First-principles data

a-InGaZnO (In:Ga:Zn = 1:3:6), O atom (neighbours Zn at 1.90 Å (which has 4 O), Zn at 1.93 Å (3 O), Zn at 1.98 Å (2 O); 2.61 Å from the defect) at an O vacancy with one H 2.9 Å away (charge -1; as H on metal; the missing O was bonded to 1 Ga and 3 Zn; the metals nearest to the vacant site are Zn at 1.7 Å, Ga at 1.7 Å, Zn at 1.7 Å, Zn at 2.6 Å and Zn at 2.9 Å) by HSE06 on r2SCAN geometries (remark: such values missed their lab check; a learned potential made the glass; metals trap two of the electrons, and in HSE06 such forms are almost never as stable as charge +1) -> electric quadrupole coupling constant C_Q of the O-17 nucleus 2.55 MHz, EFG asymmetry parameter η 0.72
an O vacancy in amorphous In-Al oxide (In:Al = 2:1) by DD-PBE0 (remark: a learned potential made the glass; not checked against measurements; leaves out sites that trap nothing; some of its traps are shallow in r2SCAN, and may ionise in a larger cell) -> site-to-site variation (standard deviation) of the +2/0 defect level 0.44 eV, standard deviation of the (+2/0) charge transition level over sites, after any downhill hop in each charge state 0.23 eV, standard deviation among sites of the +2/0 charge transition level, both charge states confined to one site 0.28 eV
amorphous In2O3, O atom (bonded to 4 In; 3.09 Å from the defect) at an O vacancy with one H 3.8 Å away (charge -1; as H on metal; the missing O was bonded to 3 In; the metals nearest to the vacant site are In at 1.8 Å, In at 1.9 Å, In at 2.2 Å, In at 3.5 Å and In at 3.5 Å) by DFT-r2SCAN (remark: such values missed their lab check; a learned potential made the glass; it may ionize in a larger cell; metals trap two of the electrons, and in HSE06 such forms are almost never as stable as charge +1) -> electric quadrupole coupling constant C_Q of the O-17 nucleus -2.13 MHz, EFG asymmetry parameter η 0.32
a-InGaZnO (In:Ga:Zn = 1:3:2), Ga atom (bonded to 4 O; 3.58 Å from the defect) at interstitial H (charge -1; as H on metal; nearest metals Zn at 1.7 Å, Zn at 1.7 Å, Ga at 2.6 Å, Ga at 3.0 Å and Zn at 3.6 Å) by HSE06 on r2SCAN geometries (remark: such values missed their lab check; a learned potential made the glass; usually not the lowest form at this charge) -> ⁷¹Ga quadrupolar coupling constant C_Q 20.9 MHz